Calculated properties

## Ga2AlB2As5 (space group Cm), +0.5% biaxial strain in the (010) plane
GGA-PBEsol results
remark: doubtful: the gap is so narrow that the bands may be inverted
CBM effective mass: 0.32 mₑ

## Ca2LaCuSe4 (space group Cmmm)
GGA-PBEsol results
CBM effective mass: 0.53 mₑ